Hf3FeCo2Pt6 [C2/m, monoclinic]; DFT (r2SCAN); N(E) within ~0.4 eV of E_F: 0.459 states/eV per atom; spin polarization ratio near the Fermi energy: -56.89 %; maximum zone-centre vibrational frequency of the computational cell: 216.5 cm^-1; largest atomic spin magnetic moment: 2.678 Bohr magnetons; E_mix (ref. HfCoPt2 and HfFePt2, both P4/mmm): 8.898 meV atom⁻¹
LaCoAl6 [P4/mmm, tetragonal]; DFT (LDA); ΔH_f: -0.40 eV per atom